Simulation summary

Compound & Case & Method & Remark & Mean Born effective charge Z*$_{aa}$ of Sc [e] & avg. Sc Born effective charge (BEC, bb component) [e] & Mean cc component of the Born effective charge tensor of Sc [e] & Mean Born effective charge Z*$_{aa}$ of O [e] & avg. O Born effective charge (BEC, bb component) [e] & Mean cc component of the Born effective charge tensor of O [e] \\
\hline
perovskite SrHfO3 with 1 Sc for Hf and 1 interstitial H in 8 formula units & lowest arrangement found, stress-free, space group P1, pseudocubic axes a ≤ b ≤ c & PBEsol on r²SCAN+rVV10 geometries & not checked against measurements & 4.35 & 4.47 & 3.80 & -2.71 & -2.69 & -2.65 \\